Computed values

r2SCAN predicts that an O atom (bonded to 1 In and 2 Zn; 3.85 Å from the defect) at interstitial H (charge -1; as H on metal; nearest metals Zn at 1.6 Å, Ga at 2.4 Å, Ga at 2.6 Å, Zn at 3.3 Å and Zn at 3.4 Å) in a-InGaZnO4 (cooling rate 270 K/ps) (remark: not checked against measurements; a learned potential made the glass; usually not the lowest form at this charge; includes a lasting rearrangement of the glass; without the cell's charged background, about 0.2 eV higher per unit of positive charge; with the core hole its sign may differ) has an initial-state ΔBE(O 1s) vs. the O mean in the defect-free film of -0.84 eV and an initial-state O 1s core-level binding energy shift relative to the same atom in the defect-free structure of 0.07 eV. r2SCAN gives an O atom (bonded to 2 In and 2 Ga; 2.98 Å from the defect) at an O vacancy (charge 0; the missing O was bonded to 1 In, 1 Ga and 1 Zn; nearest metals Ga at 1.5 Å, Zn at 1.6 Å, In at 2.1 Å, In at 3.2 Å and In at 3.4 Å) in In-Ga-Zn oxide (amorphous, 4:2:3 metal atomic ratio) (remark: not checked against measurements; a learned potential made the glass; with the core hole its sign may differ) an initial-state ΔBE(O 1s) vs. the O mean in the defect-free film of 0.43 eV and an initial-state O 1s core-level binding energy shift relative to the same atom in the defect-free structure of -0.13 eV. r2SCAN predicts that an O atom (bonded to 1 In, 1 Ga and 2 Zn; 2.85 Å from the defect) at interstitial H (charge +1; as a hydroxyl; nearest metals Zn at 2.3 Å, Ga at 2.4 Å, Ga at 2.7 Å, Zn at 2.8 Å and Zn at 3.2 Å) in In-Ga-Zn oxide (amorphous, 1:1:4 metal atomic ratio) (remark: not checked against measurements; a learned potential made the glass; includes a lasting rearrangement of the glass; without the cell's charged background, about 0.2 eV higher per unit of positive charge; with the core hole its sign may differ) has an initial-state ΔBE(O 1s) vs. the O mean in the defect-free film of -0.26 eV and an initial-state O 1s core-level binding energy shift relative to the same atom in the defect-free structure of -0.30 eV.